Q: What does HSE06 on r²SCAN geometries give for an O atom (bonded to 2 Ga and 1 Zn; 3.50 Å from the defect) at an O vacancy (charge +2; the missing O was bonded to 3 In and 1 Ga; nearest metals Ga at 2.1 Å, In at 2.3 Å, In at 2.6 Å, In at 2.6 Å and Ga at 3.3 Å) in amorphous InGaZnO4 of low density (5.53 g/cm³) (remark: such values missed their lab check; a learned potential made the glass; includes a lasting rearrangement of the glass)?
A: The quadrupole coupling C_Q of ¹⁷O is 6.47 MHz.